Ru-site P at the commensurate RuAl(110)/TiN(111) heterointerface, Ti-terminated on the TiN side, substitutional solute on the Ru sublattice at 1.5 Å from the interfacial plane, 1.64 nm² per solute, 13:21 supercell matching, rotation 11.3°, in-plane strain in TiN of 1.7% and -1.2%
functional: r2SCAN
remark: not checked against measurements; an idealized interface, with no sites tried inside the TiN; the solute has traded sites with a host atom; the solute relaxes over 1 Å off that site
segregation energy from substitutional solution in the RuAl bulk (negative when the solute is bound): -0.79 eV

Mg substituting for Ru at the Σ3 (111)[1-10] symmetric tilt grain boundary in CsCl-type RuAl, one solute atom per 0.62 nm²
functional: r2SCAN
remark: not checked against measurements
minimum segregation energy over all sites, relative to a substitutional site in bulk RuAl (negative if bound): -0.09 eV

substitutional W on an Al site at the metastable RuAl(110)/O-terminated α-quartz SiO2(0001) coincidence interface, on the most open Al position, 1 solute per 1.26 nm², 10:6 surface-cell ratio, 0° in-plane rotation, SiO2 under 1.1% and -1% strain
functional: r2SCAN
remark: not checked against measurements; an idealized interface, with no sites tried inside the SiO2; the partner has distorted; the clean interface may be only metastable; may not be fully relaxed; the host has moments that may be an artifact; the interface was relaxed in a higher electronic state
segregation energy from substitutional solution in the RuAl bulk (negative when the solute is bound): 0.86 eV